Relaxed structures from a DFT study of In on B's site at the B core of the 30° Shockley partial in BP (F-43m)

They can include metastable forms and reference structures, such as a clean host or a free molecule. Learned potentials proposed many of the starting structures, and made any amorphous part.

The defect in the dipole's cell (B287InP288, charge +1, net moment 1 μB), relaxed in r2SCAN:
576
Lattice="17.1489 -15.7539 0.7958 16.2748 15.7539 -0.6512 0 0 12.8304" pbc="T T T"
P 10.005 7.533 -0.251
B 22.994 8.191 -0.194
B 13.817 2.939 -0.051
P 13.771 4.903 -0.105
P 19.334 4.909 -0.084
B 15.625 5.557 -0.084
B 21.171 5.572 -0.125
P 15.611 7.522 -0.096
P 21.155 7.526 -0.134
B 11.887 8.159 -0.147
B 17.464 8.175 -0.091
P 11.911 10.126 -0.119
P 17.473 10.138 -0.068
B 13.783 10.801 -0.073
B 19.322 10.79 -0.086
P 17.541 2.288 -0.016
B 19.375 2.949 -0.04
P 13.881 12.776 0.025
P 19.351 12.753 -0.033
B 15.731 13.433 0.032
P 10.333 -0.367 0.144
P 15.786 -0.334 0.083
B 12.125 0.313 0.073
B 17.615 0.324 0.064
B 10.365 -2.343 0.242
B 21.425 -2.281 0.222
B 8.578 -5.025 0.38
B 25.285 -4.867 0.442
P 8.58 -3.114 0.374
P 25.293 -2.865 0.391
P 6.72 -5.628 0.47
B 4.912 -2.347 0.574
P 4.962 -0.352 0.706
B 27.23 -2.245 0.797
B 3.181 0.334 0.79
P 32.984 -0.332 0.937
B 31.172 0.348 0.988
P 3.367 2.312 0.96
B 5.266 2.952 1.032
P 27.382 -0.265 1.117
P 5.305 4.923 1.1
B 27.6 3.054 1.255
P 27.617 4.988 1.275
B 7.187 5.551 1.253
B 9.069 8.208 1.317
P 9.143 2.239 1.428
P 25.772 2.405 1.416
P 10.962 4.897 1.42
B 23.931 5.615 1.38
P 23.921 7.554 1.385
B 11.001 2.926 1.487
B 22.137 2.968 1.506
P 16.56 4.903 1.529
P 22.103 4.927 1.467
B 12.828 5.547 1.482
B 18.405 5.559 1.519
P 12.821 7.515 1.467
P 18.389 7.519 1.508
B 14.682 8.174 1.504
B 20.233 8.173 1.481
P 14.701 10.143 1.532
P 20.235 10.127 1.498
B 16.562 10.799 1.547
P 7.675 -0.541 1.598
B 20.397 0.335 1.642
P 14.761 2.283 1.577
P 20.312 2.298 1.565
B 16.604 2.941 1.575
P 16.62 12.766 1.617
B 18.467 13.426 1.602
P 13.022 -0.343 1.71
P 18.566 -0.329 1.672
P 24.075 -0.273 1.665
B 9.384 0.291 1.715
B 14.852 0.321 1.678
P 14.98 -13.419 1.768
B 16.833 -12.764 1.754
P 16.872 -10.8 1.811
B 18.731 -10.151 1.826
P 18.743 -8.184 1.848
B 15.033 -7.526 1.847
P 15.015 -5.567 1.834
B 16.858 -4.912 1.822
P 11.285 -2.978 1.848
P 16.808 -2.95 1.777
B 13.107 -2.306 1.787
B 18.646 -2.293 1.774
B 13.188 -10.129 1.863
P 13.189 -8.177 1.878
B 20.605 -7.535 1.886
P 20.594 -5.564 1.868
B 11.317 -4.937 1.888
B 22.455 -4.902 1.923
P 22.418 -2.929 1.855
B 24.277 -2.232 1.906
P 24.351 -8.212 2.025
B 9.495 -7.558 1.974
P 9.488 -5.618 1.977
B 7.652 -2.436 1.965
B 25.764 0.54 1.997
P 26.232 -5.553 2.089
B 5.802 -4.981 2.096
P 5.816 -3.037 2.128
B 28.118 -4.927 2.252
B 6.031 0.297 2.279
P 28.165 -2.946 2.366
B 30.073 -2.307 2.406
P 2.277 -0.34 2.378
B 0.462 0.337 2.427
P 30.254 -0.325 2.572
P 6.215 2.26 2.627
B 28.474 0.35 2.66
P 28.518 2.346 2.795
B 8.131 2.867 2.939
P 8.132 4.868 2.9
B 26.695 5.628 2.894
B 24.839 3.117 2.983
P 24.838 5.019 2.977
B 10.005 5.544 2.988
P 10.005 7.533 2.954
B 11.88 8.177 3.048
B 23 8.184 3.014
P 11.959 2.273 3.138
P 23.054 2.335 3.113
P 13.772 4.893 3.101
P 19.338 4.909 3.123
B 15.624 5.554 3.123
B 21.177 5.57 3.082
P 15.614 7.518 3.11
P 21.158 7.525 3.073
B 17.467 8.174 3.115
P 17.48 10.137 3.138
P 11.897 10.158 3.07
B 13.772 10.806 3.132
B 19.331 10.793 3.12
B 23.087 0.355 3.216
P 17.545 2.289 3.19
B 13.813 2.931 3.158
B 19.38 2.948 3.166
P 13.826 12.777 3.208
P 19.377 12.758 3.171
B 15.699 13.433 3.228
P 17.734 -13.433 3.346
P 15.8 -0.333 3.287
P 21.298 -0.316 3.278
B 12.065 0.312 3.302
B 17.632 0.326 3.267
B 14.079 -12.753 3.395
B 19.605 -12.773 3.367
P 14.104 -10.792 3.446
P 19.652 -10.808 3.43
B 15.952 -10.143 3.425
P 15.959 -8.181 3.446
B 17.811 -7.53 3.447
P 17.795 -5.567 3.434
B 14.084 -4.917 3.437
P 14.04 -2.957 3.393
P 19.6 -2.949 3.396
B 15.87 -2.296 3.366
B 21.447 -2.28 3.414
P 10.231 -0.374 3.374
B 21.525 -10.165 3.488
P 21.542 -8.19 3.506
B 12.263 -7.532 3.492
P 12.249 -5.579 3.481
B 19.646 -4.913 3.451
B 10.35 -2.329 3.454
P 10.423 -8.191 3.555
B 23.414 -7.539 3.594
P 23.415 -5.551 3.559
B 8.553 -4.959 3.594
B 25.29 -4.873 3.644
P 8.54 -2.999 3.591
P 25.301 -2.875 3.596
P 6.718 -5.622 3.679
B 4.951 -2.349 3.778
B 27.234 -2.263 3.922
P 5.084 -0.371 3.887
B 25.797 0.533 3.883
B 3.256 0.325 3.968
P 27.477 -0.295 4.205
P 32.952 -0.333 4.161
B 31.131 0.341 4.215
P 3.381 2.305 4.159
B 5.273 2.943 4.228
P 5.309 4.918 4.303
B 27.614 3.035 4.419
P 25.792 2.392 4.484
P 27.623 4.975 4.465
B 7.189 5.547 4.457
B 9.067 8.206 4.524
P 9.117 2.229 4.644
P 10.957 4.889 4.627
B 23.931 5.611 4.611
P 23.922 7.552 4.607
B 10.988 2.916 4.696
B 22.134 2.97 4.722
P 16.561 4.904 4.736
P 22.101 4.928 4.682
B 12.826 5.54 4.68
B 18.405 5.559 4.726
P 12.822 7.504 4.657
P 18.388 7.518 4.716
B 14.682 8.17 4.706
B 20.231 8.172 4.688
P 14.702 10.14 4.729
P 20.232 10.125 4.708
B 16.564 10.797 4.747
P 24.174 -0.269 4.762
P 14.764 2.284 4.783
P 20.309 2.298 4.779
B 16.605 2.942 4.782
P 16.623 12.764 4.801
B 18.473 13.424 4.793
P 13.039 -0.342 4.899
P 18.556 -0.329 4.893
B 14.862 0.322 4.874
B 20.381 0.334 4.868
P 14.968 -13.428 4.978
B 16.825 -12.767 4.965
P 16.867 -10.803 5.02
B 18.727 -10.151 5.034
P 15.014 -5.568 5.041
B 16.856 -4.914 5.028
P 11.288 -2.979 5.049
P 16.805 -2.951 4.979
B 13.11 -2.305 4.99
B 18.641 -2.294 4.972
B 9.274 0.279 4.984
B 13.188 -10.133 5.065
P 13.189 -8.18 5.083
P 18.742 -8.184 5.055
B 15.032 -7.527 5.054
B 20.604 -7.534 5.093
P 20.595 -5.562 5.073
B 11.318 -4.937 5.09
B 22.458 -4.899 5.126
P 22.424 -2.922 5.055
B 24.294 -2.228 5.096
P 24.35 -8.215 5.23
B 9.495 -7.558 5.169
P 9.49 -5.619 5.166
P 26.227 -5.555 5.293
B 5.796 -4.984 5.309
B 7.626 -2.429 5.264
P 5.803 -3.044 5.355
B 28.11 -4.927 5.454
P 28.145 -2.94 5.507
B 30.051 -2.306 5.61
P 2.304 -0.343 5.56
B 0.487 0.336 5.612
B 5.916 0.314 5.552
P 7.615 -0.537 5.665
P 30.163 -0.32 5.804
P 6.19 2.271 5.849
B 28.316 0.365 5.891
P 28.47 2.345 6
P 8.126 4.869 6.11
B 26.7 5.615 6.093
B 8.12 2.874 6.151
B 24.899 2.962 6.182
P 24.87 4.938 6.179
B 10.002 5.54 6.195
P 10.004 7.526 6.157
B 11.889 8.149 6.235
B 22.993 8.193 6.22
P 11.913 10.104 6.244
P 11.968 2.276 6.342
P 23.076 2.316 6.314
P 13.771 4.903 6.309
P 19.333 4.909 6.331
B 15.625 5.557 6.331
B 21.17 5.573 6.289
P 15.611 7.522 6.318
P 21.155 7.526 6.28
B 17.464 8.174 6.323
P 17.473 10.138 6.346
B 13.781 10.796 6.329
B 19.322 10.79 6.329
B 23.215 0.36 6.397
P 17.54 2.288 6.399
B 13.816 2.94 6.365
B 19.374 2.949 6.374
P 13.871 12.772 6.383
P 19.351 12.753 6.381
B 15.727 13.429 6.411
P 17.741 -13.435 6.547
P 15.786 -0.334 6.498
P 21.362 -0.318 6.463
B 12.124 0.313 6.489
B 17.615 0.325 6.478
B 14.054 -12.763 6.603
B 19.61 -12.777 6.568
P 19.653 -10.812 6.634
B 15.946 -10.148 6.632
P 17.791 -5.569 6.639
B 14.081 -4.918 6.645
P 14.038 -2.957 6.601
P 19.583 -2.948 6.589
B 15.871 -2.297 6.574
B 21.417 -2.285 6.596
P 10.332 -0.367 6.56
P 14.094 -10.799 6.653
B 21.525 -10.171 6.692
P 15.956 -8.185 6.652
P 21.54 -8.195 6.711
B 12.261 -7.534 6.698
B 17.808 -7.533 6.654
P 12.245 -5.579 6.689
B 19.641 -4.915 6.654
B 10.365 -2.342 6.658
P 10.419 -8.192 6.758
B 23.41 -7.545 6.8
P 23.406 -5.556 6.764
B 8.577 -5.024 6.796
B 25.278 -4.875 6.846
P 8.58 -3.113 6.791
P 25.273 -2.87 6.8
P 6.72 -5.626 6.884
B 4.912 -2.347 6.989
B 27.214 -2.259 7.084
P 4.961 -0.353 7.121
B 3.18 0.333 7.204
P 32.976 -0.336 7.342
B 31.16 0.34 7.392
P 3.365 2.309 7.375
B 5.264 2.95 7.447
P 27.374 -0.284 7.531
P 5.301 4.918 7.515
B 27.595 3.039 7.644
P 27.616 4.978 7.676
B 7.184 5.545 7.667
B 9.064 8.2 7.728
P 9.143 2.24 7.844
P 25.765 2.395 7.834
P 10.961 4.899 7.835
B 23.93 5.617 7.787
P 23.921 7.555 7.795
B 11.001 2.927 7.902
B 22.136 2.97 7.918
P 16.559 4.904 7.945
P 22.103 4.929 7.88
B 12.826 5.554 7.894
B 18.404 5.56 7.935
P 12.817 7.523 7.873
P 18.387 7.52 7.924
B 14.68 8.177 7.917
B 20.232 8.174 7.896
P 14.697 10.146 7.94
P 20.234 10.128 7.914
P 7.675 -0.541 8.015
P 14.761 2.285 7.994
P 20.312 2.298 7.977
B 16.603 2.942 7.991
B 16.558 10.799 7.959
P 16.605 12.766 8.018
B 18.457 13.425 8.012
P 13.022 -0.342 8.126
P 18.567 -0.329 8.084
P 24.057 -0.276 8.079
B 9.384 0.292 8.13
B 14.852 0.322 8.094
B 20.397 0.334 8.053
P 14.975 -13.427 8.175
B 16.829 -12.769 8.165
P 16.867 -10.805 8.224
B 18.726 -10.156 8.239
P 15.015 -5.568 8.248
B 16.858 -4.914 8.235
P 16.811 -2.951 8.188
P 22.342 -2.94 8.227
B 13.108 -2.306 8.203
B 18.649 -2.293 8.18
B 13.185 -10.134 8.274
P 13.188 -8.18 8.29
P 18.737 -8.19 8.261
B 15.032 -7.528 8.26
B 20.596 -7.544 8.299
P 20.58 -5.575 8.278
B 11.317 -4.936 8.303
B 22.432 -4.917 8.328
P 11.286 -2.978 8.264
B 24.155 -2.251 8.251
P 24.344 -8.221 8.438
B 9.495 -7.559 8.386
P 9.489 -5.618 8.392
B 7.651 -2.436 8.382
B 25.757 0.529 8.427
P 26.221 -5.565 8.489
B 5.8 -4.981 8.511
P 28.308 -3.081 8.484
P 5.814 -3.037 8.544
B 28.141 -5.003 8.611
B 6.03 0.296 8.695
B 30.119 -2.32 8.773
P 2.273 -0.342 8.791
B 0.457 0.332 8.837
P 30.253 -0.328 8.981
P 6.214 2.259 9.043
B 28.493 0.394 9.057
P 28.532 2.383 9.188
P 8.131 4.869 9.316
B 26.696 5.625 9.302
B 8.131 2.867 9.355
B 24.829 3.135 9.387
P 24.835 5.032 9.385
B 10.004 5.546 9.404
P 10.004 7.537 9.369
B 23 8.184 9.428
P 23.05 2.341 9.527
P 13.768 4.902 9.518
P 19.338 4.908 9.538
B 15.623 5.557 9.539
B 21.177 5.571 9.497
P 15.61 7.522 9.526
P 21.158 7.525 9.488
B 11.879 8.182 9.465
B 17.464 8.176 9.531
P 11.902 10.161 9.482
B 13.775 10.806 9.547
B 19.327 10.794 9.535
B 23.081 0.361 9.632
P 11.959 2.275 9.554
P 17.546 2.288 9.605
B 13.811 2.937 9.574
B 19.381 2.947 9.581
P 17.475 10.141 9.553
P 13.825 12.776 9.621
P 19.366 12.758 9.586
B 15.694 13.432 9.641
P 15.802 -0.332 9.702
P 21.292 -0.314 9.693
B 12.065 0.313 9.718
B 17.633 0.325 9.682
P 17.729 -13.437 9.759
B 19.599 -12.779 9.781
B 14.088 -12.74 9.804
P 19.645 -10.816 9.845
B 15.955 -10.14 9.839
P 17.793 -5.567 9.849
P 14.044 -2.957 9.808
P 19.59 -2.949 9.811
B 15.876 -2.296 9.781
B 21.428 -2.279 9.825
P 10.232 -0.373 9.79
P 14.108 -10.784 9.859
B 21.514 -10.179 9.903
P 15.96 -8.179 9.86
P 21.525 -8.211 9.92
B 12.264 -7.532 9.906
B 17.81 -7.531 9.862
P 12.25 -5.579 9.895
B 14.086 -4.918 9.852
B 19.643 -4.915 9.866
P 24.923 -2.995 9.914
B 10.351 -2.329 9.87
P 10.425 -8.192 9.966
B 23.386 -7.575 10.009
P 23.371 -5.607 9.971
B 8.553 -4.96 10.008
B 25.217 -4.941 10.037
P 8.54 -2.999 10.006
P 6.717 -5.622 10.094
B 4.944 -2.349 10.194
In 27.116 -2.256 10.334
P 5.081 -0.371 10.302
B 25.783 0.592 10.315
B 3.253 0.323 10.382
P 32.954 -0.334 10.576
B 31.136 0.34 10.629
P 3.378 2.304 10.574
B 5.272 2.942 10.644
P 27.54 0.024 10.704
P 5.307 4.916 10.718
B 27.616 3.052 10.838
P 25.769 2.447 10.902
P 27.625 4.988 10.881
B 7.188 5.546 10.874
B 9.066 8.211 10.939
P 10.956 4.894 11.044
B 23.931 5.615 11.025
P 23.921 7.554 11.022
P 9.117 2.23 11.06
B 10.988 2.919 11.111
B 22.133 2.971 11.138
P 22.101 4.929 11.098
B 12.823 5.551 11.102
B 18.405 5.559 11.141
P 12.817 7.522 11.085
P 18.387 7.519 11.13
B 14.68 8.176 11.125
B 20.231 8.172 11.103
P 20.231 10.125 11.123
P 24.166 -0.263 11.179
P 14.764 2.285 11.198
P 20.309 2.297 11.195
B 16.605 2.942 11.197
P 16.56 4.905 11.151
P 14.699 10.144 11.15
B 16.56 10.799 11.167
P 16.61 12.766 11.227
B 18.464 13.425 11.214
P 13.04 -0.341 11.314
P 18.557 -0.329 11.31
B 14.862 0.322 11.288
B 20.38 0.333 11.286
P 14.966 -13.422 11.394
B 16.824 -12.767 11.38
P 16.867 -10.801 11.435
B 18.726 -10.153 11.45
B 16.858 -4.913 11.445
P 16.81 -2.95 11.399
B 13.112 -2.305 11.405
B 18.648 -2.293 11.397
B 9.274 0.28 11.399
B 13.192 -10.127 11.48
P 13.191 -8.175 11.499
P 18.739 -8.185 11.472
B 15.035 -7.525 11.469
B 20.6 -7.538 11.51
P 15.016 -5.566 11.457
P 20.588 -5.566 11.492
B 11.319 -4.938 11.505
B 22.448 -4.904 11.546
P 11.29 -2.979 11.463
P 22.373 -2.92 11.499
B 24.21 -2.231 11.517
P 24.346 -8.217 11.647
B 9.496 -7.561 11.584
P 9.49 -5.62 11.58
P 26.22 -5.545 11.711
B 5.795 -4.985 11.724
B 7.625 -2.429 11.678
P 5.801 -3.044 11.769
B 28.134 -4.959 11.903
P 2.303 -0.342 11.977
B 0.487 0.335 12.029
B 5.915 0.314 11.967
B 30.124 -2.299 12.077
P 7.614 -0.537 12.08
P 28.328 -3.02 12.222
P 30.184 -0.302 12.236
P 6.19 2.272 12.265
B 28.368 0.46 12.369
P 28.492 2.412 12.449
P 8.126 4.871 12.527
B 26.702 5.617 12.514
B 8.12 2.875 12.567
B 24.892 2.982 12.605
P 24.867 4.95 12.6
B 10.002 5.545 12.612
P 23.076 2.317 12.732
B 23.216 0.357 12.816
P 11.968 2.276 12.756
P 21.362 -0.318 12.885
P 17.741 -13.434 12.963
B 19.61 -12.776 12.984
B 14.071 -12.737 13.026
P 19.654 -10.81 13.05
B 15.953 -10.139 13.049
P 14.039 -2.956 13.017
P 19.588 -2.945 13.028
B 15.871 -2.297 12.991
P 14.104 -10.781 13.071
B 21.526 -10.169 13.109
P 15.96 -8.178 13.069
P 21.542 -8.192 13.128
B 12.262 -7.533 13.115
B 17.811 -7.529 13.072
P 12.245 -5.578 13.104
P 17.795 -5.565 13.058
B 14.082 -4.917 13.061
B 19.645 -4.912 13.077
P 10.419 -8.19 13.176
B 23.413 -7.54 13.218
P 23.411 -5.55 13.184
